{"formula": "hexagonal diamond Si", "sg": "P63/mmc", "case": "+2.25% shear strain between [11-20] and [0001]", "xc": "DFT (PBEsol)", "energy difference ΔE with respect to the unstrained lattice [meV per atom]": 1.500, "σ_shear [GPa]": 1.067}
{"formula": "RhPt5", "sg": "P4/mmm", "case": "+1.5% biaxial strain in the (001) plane", "xc": "PET-OMat-S (machine-learned potential)", "energy difference ΔE with respect to the unstrained lattice [meV per atom]": 4.008, "average in-plane stress (σxx + σyy)/2 (tensile > 0) [GPa]": 2.692}
{"formula": "Ag", "sg": "Fm-3m", "case": "-1.5% biaxial strain in the (110) plane", "xc": "SevenNet-0 (machine-learned potential)", "energy difference ΔE with respect to the unstrained lattice [meV per atom]": 2.228, "average in-plane stress (σxx + σyy)/2 (tensile > 0) [GPa]": -1.316}
{"formula": "In2Al4P3Sb3", "sg": "P3m1, trigonal", "case": "under biaxial strain of -3% in the (0001) plane, other dimensions fixed", "xc": "PET-MAD-S 1.6 (machine-learned potential)", "energy difference ΔE with respect to the unstrained lattice [meV per atom]": 21.98, "average in-plane stress (σxx + σyy)/2 (tensile > 0) [GPa]": -4.721}
{"formula": "TaRu2In", "sg": "Fm-3m", "case": "+6.75% shear strain between [110] and [001]", "xc": "DFT-LDA", "energy difference ΔE with respect to the unstrained lattice [meV per atom]": 27.84, "σ_shear [GPa]": 8.743}
{"formula": "wurtzite-derived beryllium silicon nitride", "case": "ε_[010] = -1.6%, uniaxial", "xc": "DFT (PBEsol)", "energy difference ΔE with respect to the unstrained lattice [meV per atom]": 3.007, "stress along the uniaxial loading direction (positive for tension) [GPa]": -7.132}
{"formula": "IrSiP", "sg": "Pmn2_1, orthorhombic", "case": "under biaxial strain of +1.5% in the (010) plane, other dimensions fixed", "xc": "DFT (PBEsol)", "energy difference ΔE with respect to the unstrained lattice [meV per atom]": 9.014, "average in-plane stress (σxx + σyy)/2 (tensile > 0) [GPa]": 6.277}
{"formula": "Sn3CGe2", "sg": "P-4m2, tetragonal", "case": "+1.5% [001] uniaxial strain, lateral dimensions fixed", "xc": "PET-OMAD-S (machine-learned potential)", "energy difference ΔE with respect to the unstrained lattice [meV per atom]": 1.636, "stress along the uniaxial loading direction (positive for tension) [GPa]": 1.458}
{"formula": "VMn2Si", "sg": "P4/mmm, tetragonal", "case": "under biaxial strain of +3% in the (001) plane, other dimensions fixed", "xc": "CHGNet 0.3.0 (machine-learned potential)", "remark": "doubtful: it relaxed to a cell whose proportions differ from the given one's by over 8%", "energy difference ΔE with respect to the unstrained lattice [meV per atom]": 23.43, "average in-plane stress (σxx + σyy)/2 (tensile > 0) [GPa]": 10.48}
{"formula": "barium cuprate", "sg": "Cmmm, orthorhombic", "case": "ε_[010] = +0.8%, uniaxial", "xc": "HSE06 hybrid DFT", "energy difference ΔE with respect to the unstrained lattice [meV per atom]": 0.700, "stress along the uniaxial loading direction (positive for tension) [GPa]": 1.832}
{"formula": "HfZrNi2Au", "sg": "Cmmm, orthorhombic", "case": "under biaxial strain of +2% in the (001) plane, other dimensions fixed", "xc": "BEEF-vdW", "energy difference ΔE with respect to the unstrained lattice [meV per atom]": 12.63, "average in-plane stress (σxx + σyy)/2 (tensile > 0) [GPa]": 5.908}
{"formula": "C2Cl4N3P", "sg": "Cmcm, orthorhombic", "case": "under biaxial strain of +1.5% in the (010) plane, other dimensions fixed", "xc": "r2SCAN+D3(BJ)", "energy difference ΔE with respect to the unstrained lattice [meV per atom]": 0.583, "average in-plane stress (σxx + σyy)/2 (tensile > 0) [GPa]": 0.300}
{"formula": "Sn4S3Te", "sg": "Amm2, orthorhombic", "case": "under biaxial strain of +1.6% in the (100) plane, other dimensions fixed", "xc": "AM05", "energy difference ΔE with respect to the unstrained lattice [meV per atom]": 4.491, "average in-plane stress (σxx + σyy)/2 (tensile > 0) [GPa]": 1.625}
{"formula": "Mg2GeSe4", "sg": "Fd-3m", "case": "+0.75% biaxial strain in the (001) plane", "xc": "mBEEF", "energy difference ΔE with respect to the unstrained lattice [meV per atom]": 0.772, "average in-plane stress (σxx + σyy)/2 (tensile > 0) [GPa]": 0.669}
{"formula": "CuGa2PS2", "sg": "I-4m2, tetragonal", "case": "ε_[001] = +3%, uniaxial", "xc": "MACE-MPA-0 (machine-learned potential)", "energy difference ΔE with respect to the unstrained lattice [meV per atom]": 2.657, "stress along the uniaxial loading direction (positive for tension) [GPa]": 1.467}
{"formula": "Sn5Ge10Pb", "sg": "P3m1, trigonal", "case": "+2% (0001) biaxial strain", "xc": "PET-OMat-S (machine-learned potential)", "energy difference ΔE with respect to the unstrained lattice [meV per atom]": 6.906, "average in-plane stress (σxx + σyy)/2 (tensile > 0) [GPa]": 1.853}